DFT results

PbZnBiCl (space group P-6m2, no. 187), -2% biaxial strain parallel to (0001); LDA; DOS within ~0.2 eV of E<sub>F</sub> 0.270 states/eV per atom
In3AlP3As (space group P3m1); rSCAN (remark: doubtful: it includes the strain energy of another functional's geometry); E<sub>form</sub> -0.44 eV/atom
tetragonal BaFe<sub>2</sub>As<sub>2</sub> (space group I4/mmm, no. 139), -1% biaxial strain parallel to (001); PBE (remark: doubtful); DOS within ~0.2 eV of E<sub>F</sub> 0.696 states/eV per atom; E<sub>strain</sub> 1.599 meV/atom; mean in-plane normal stress in the tension-positive convention -1.209 GPa
BaAl<sub>2</sub>ZrO<sub>6</sub> (space group R32, no. 155); r2SCAN+D3(BJ)-ATM; conduction-band effective mass 1.59 m₀
Ti<sub>2</sub>Sn<sub>2</sub>S<sub>7</sub>Se (space group P3m1, no. 156), uniaxial strain ε = +1.6% along [1-100]; PBE+D3(BJ); cell volume per atom 21.1 Å³/atom
In<sub>2</sub>Ga<sub>2</sub>SSe<sub>3</sub> (space group P3m1, no. 156), -1.2% biaxial strain parallel to (0001); PBE+D3(BJ); lattice strain perpendicular to the (0001) planes 0.728 %
SnSi<sub>5</sub>C<sub>4</sub>Ge<sub>2</sub> (space group R3, no. 146); r²SCAN; calculated energy gap 0.82 eV
Nb2Zr3Al (space group R32); PET-OMat-S (machine-learned potential); E<sub>form</sub> 0.03 eV/atom